{"compound": "CaSn₃Te₄", "space_group": "Cmmm", "method": "r²SCAN+rVV10", "volume [Å³ per atom]": 32}
{"compound": "TlCaLaBr₆", "space_group": "P3̄1c", "method": "r²SCAN shifted to the HSE06 gap + SOC", "refractive index at long wavelengths": 1.82, "electronic permittivity": 3.33, "refractive index at 589 nm": 1.87, "birefringence at long wavelengths": 0.021, "birefringence at 589 nm": 0.022, "Abbe number": 27}
{"compound": "NiPdAs", "space_group": "P6̄2m", "method": "DFT (r2SCAN)", "field gradient Vzz (Ni) [×10²¹ V/m²]": -1.30, "field gradient's asymmetry (Ni)": 0.46, "quadrupole coupling size (Ni) [MHz]": 5.09, "highest NQR line (Ni) [MHz]": 2.63}
{"compound": "Y₂ZrPt₉", "space_group": "P4/mmm", "method": "DFT (r2SCAN)", "mean interband ε2 from 800 to 2500 nm": 15}
{"compound": "RbKZn₂As₂", "space_group": "P3̄m1", "method": "r²SCAN+rVV10 shifted to the HSE06 gap", "refractive index at long wavelengths": 2.81, "electronic permittivity": 7.87, "refractive index at 589 nm": 3.02, "birefringence at long wavelengths": 0.863, "birefringence at 589 nm": 0.943, "onset of direct absorption at 1 per μm [eV]": 1.18}
{"compound": "La₂AuGa", "space_group": "Amm2", "method": "DFT (r2SCAN)", "field gradient Vzz (Ga) [×10²¹ V/m²]": 2.86, "field gradient's asymmetry (Ga)": 0.20, "quadrupole coupling size (Ga) [MHz]": 11.8, "highest NQR line (Ga) [MHz]": 5.95}
{"compound": "Ce4PSe3", "space_group": "Cmmm", "method": "hybrid DFT (HSE06)", "calculated band gap [eV]": 0.0}
{"compound": "V₂Pd₄Pt₃", "space_group": "C2/m", "method": "DFT (r2SCAN)", "formation energy [eV per atom]": -0.3}
{"compound": "BaMgGeS4", "space_group": "P21/m", "method": "r²SCAN+rVV10", "elastic constant (C11) [GPa]": 67.1, "elastic constant (C12) [GPa]": 15.3, "elastic constant (C13) [GPa]": 33.1, "elastic constant (C22) [GPa]": 76.2, "elastic constant (C23) [GPa]": 11.7, "elastic constant (C33) [GPa]": 88.3}
{"compound": "In₁₂Sn₂Bi₇", "space_group": "P6̄", "method": "r²SCAN+rVV10", "electrons per atom (filled shells, In 5s)": 1.4, "band centre from the Fermi level (filled shells, In 5s) [eV]": -4.73, "electrons per atom (filled shells, In 5p)": 1.7, "band centre from the Fermi level (filled shells, In 5p) [eV]": -3.43, "electrons per atom (filled shells, Sn 5s)": 1.7, "band centre from the Fermi level (filled shells, Sn 5s) [eV]": -6.44}
{"compound": "Li₅TcN₄", "space_group": "Pmmn", "method": "DFT (r2SCAN)", "formation energy [eV per atom]": -0.7}
{"compound": "Sc₄CoNi", "space_group": "C2/c", "method": "DFT (r2SCAN)", "remark": "elastically unstable", "density [g/cm³]": 4.27}
{"compound": "Ca₂Mn(BO₃)₂", "space_group": "C2/m", "method": "r²SCAN+U", "distance to the next valence band of its spin [eV]": 0.33}
{"compound": "MgFeRh₂", "space_group": "P4/mmm", "method": "DFT (r2SCAN)", "magnetisation [T]": 0.94, "spin polarisation at Fermi level [%]": 2}
{"compound": "barium cuprate", "space_group": "C2/m", "method": "r²SCAN+U", "electrons per atom (filled shells, Ba 5p)": 5.9, "band centre from the valence band top (filled shells, Ba 5p) [eV]": -10.72, "electrons per atom (filled shells, Cu 3d)": 9.3, "band centre from the valence band top (filled shells, Cu 3d) [eV]": -3.53, "electrons per atom (filled shells, O 2p)": 5.2, "band centre from the valence band top (filled shells, O 2p) [eV]": -2.07}
{"compound": "La₃Mg", "space_group": "I4/mmm", "method": "DFT (r2SCAN)", "interband ε2 (0.5 eV)": 83, "interband ε2 (0.75 eV)": 77, "interband ε2 (1 eV)": 50, "interband ε2 (1.25 eV)": 41, "interband ε2 (1.5 eV)": 34, "interband ε2 (2 eV)": 19}
{"compound": "Sc4Ir5Ga", "space_group": "P4/mmm", "method": "DFT (r2SCAN)", "formation energy [eV per atom]": -1.0}
{"compound": "Ti₂Fe₂CoPtAl₂", "space_group": "P4̄m2", "method": "DFT (r2SCAN)", "calculated band gap [eV]": 0.0}
{"compound": "TiCu₃Zn", "space_group": "Cmcm", "method": "DFT (r2SCAN)", "mean interband ε2 from 800 to 2500 nm": 36}
{"compound": "V4O3F9", "space_group": "P1", "method": "r²SCAN+U", "other spins edge below the valence band top [eV]": 2.27, "other spins edge above the conduction band bottom [eV]": 0.89}
{"compound": "UHSeS", "space_group": "R3m", "method": "r²SCAN+rVV10", "band centre from the valence band top (filled shells, Se 4p) [eV]": -2.03, "electrons per atom (filled shells, S 3p)": 4.2, "band centre from the valence band top (filled shells, S 3p) [eV]": -2.56}
{"compound": "SrGa2Si2O8", "space_group": "P21/c", "method": "DFT (r2SCAN)", "nearest neighbours (Si–O) [Å]": 1.61, "nearest neighbours (Ga–O) [Å]": 1.80, "nearest neighbours (Sr–O) [Å]": 2.57}
{"compound": "FeCo3", "space_group": "P21/m", "method": "DFT (r2SCAN)", "formation energy [eV per atom]": -0.1}
{"compound": "CCPS", "space_group": "P2₁/c", "method": "r²SCAN+rVV10", "band centre from the valence band top (filled shells, S 3p) [eV]": -3.04}